Calculated properties

## Sr2MgPt4In3 [P-4m2]
r2SCAN results
electronic density of states N(E_F) with SO coupling: 0.47 per eV per atom

## Ta2Ga2Al [C2/c]
r2SCAN results
electronic density of states N(E_F) with SO coupling: 0.41 per eV per atom

## LaPd5Sn [P4/mmm]
r2SCAN results
electronic density of states N(E_F) with SO coupling: 0.17 per eV per atom

## Pd2HfGa [P63/mmc]
r2SCAN results
electronic density of states N(E_F) with SO coupling: 0.54 per eV per atom

## LaCo2Sn2 [P4/nmm]
r2SCAN results
electronic density of states N(E_F) with SO coupling: 0.63 per eV per atom

## AgIn12Bi6 [R-3]
r²SCAN+rVV10 results
electronic density of states N(E_F) with SO coupling: 0.42 per eV per atom

## Sc2Pt4GaGe [Amm2]
r2SCAN results
electronic density of states N(E_F) with SO coupling: 0.28 per eV per atom

## Ag3TeS4 [I-42m]
r²SCAN+rVV10 results
electronic density of states N(E_F) with SO coupling: 0.42 per eV per atom

## Ba2In3Ga4Sn [P-4m2]
r2SCAN results
electronic density of states N(E_F) with SO coupling: 0.28 per eV per atom

## TiPt2Zn2Ga [Pmc21]
r2SCAN results
electronic density of states N(E_F) with SO coupling: 0.31 per eV per atom

## Sr2Au3Zn [Fmmm]
r2SCAN results
electronic density of states N(E_F) with SO coupling: 0.58 per eV per atom

## TaNi6Cu [P-6m2]
r2SCAN results
electronic density of states N(E_F) with SO coupling: 0.67 per eV per atom
cohesive energy with SOC: 4.95 eV per atom

## Fr6At2Br3 [C2/m]
r²SCAN+rVV10 results
electronic density of states N(E_F) with SO coupling: 0.19 per eV per atom

## Sc2WMn3 [C2/m]
r2SCAN results
electronic density of states N(E_F) with SO coupling: 0.89 per eV per atom
cohesive energy with SOC: 4.21 eV per atom

## AgZnSb [Aem2]
r2SCAN results
electronic density of states N(E_F) with SO coupling: 0.06 per eV per atom

## TaNiZn [Pmma]
r2SCAN results
electronic density of states N(E_F) with SO coupling: 0.44 per eV per atom
cohesive energy with SOC: 4.69 eV per atom

## BiNi2Se3 [P-3m1]
r2SCAN results
electronic density of states N(E_F) with SO coupling: 0.42 per eV per atom

## La6BiSb3As2 [C2/m]
r²SCAN+rVV10 results
electronic density of states N(E_F) with SO coupling: 0.10 per eV per atom

## Pd15Bi4Sb [P4/mmm]
r2SCAN results
electronic density of states N(E_F) with SO coupling: 0.85 per eV per atom

## BaCa2YAu4 [R-3m]
r2SCAN results
electronic density of states N(E_F) with SO coupling: 0.64 per eV per atom

## CePtIn4 [Cmcm]
r2SCAN results
electronic density of states N(E_F) with SO coupling: 0.36 per eV per atom

## Ba3PuSb2O9 [P-3m1]
r2SCAN results
electronic density of states N(E_F) with SO coupling: 0.16 per eV per atom

## Lu5Ir4Ge10 [P4/mbm]
r2SCAN results
electronic density of states N(E_F) with SO coupling: 0.35 per eV per atom

## U4FeGa12 [Im-3m]
r2SCAN results
electronic density of states N(E_F) with SO coupling: 0.46 per eV per atom

## Y4AuC2Bi [P-6m2]
r2SCAN results
electronic density of states N(E_F) with SO coupling: 0.38 per eV per atom

## TiVWMo [F-43m]
r2SCAN results
electronic density of states N(E_F) with SO coupling: 0.82 per eV per atom

## CaTeSe2 [P4/mmm]
r²SCAN+rVV10 results
electronic density of states N(E_F) with SO coupling: 0.27 per eV per atom

## Mg5Pt6Ag [Immm]
r2SCAN results
electronic density of states N(E_F) with SO coupling: 0.26 per eV per atom

## VAu4 [I4/m]
r2SCAN results
electronic density of states N(E_F) with SO coupling: 0.44 per eV per atom

## MnNiPtZn [I-4m2]
r2SCAN results
electronic density of states N(E_F) with SO coupling: 0.19 per eV per atom
cohesive energy with SOC: 4.08 eV per atom

## Ta5Ru6Pt [Immm]
r2SCAN results
electronic density of states N(E_F) with SO coupling: 0.46 per eV per atom
cohesive energy with SOC: 7.05 eV per atom

## Ca11Re4O24 [I41]
r2SCAN results
electronic density of states N(E_F) with SO coupling: 0.14 per eV per atom